Computed values

a mean-field microkinetic model on optB88-vdW//rev-vdW-DF2 (worse than guessing on published processes) run on thermal ALD of Mo on Mo(110) from MoCl4, then B2H6, doses: 10 Pa for 2 s then 100 Pa for 10 s, with 5 s purges (remark: this model missed its lab check; self-limited growth, with solid MoB2 favoured) finished: net per-cycle Mo growth at 100 °C = 0.26 atoms/nm²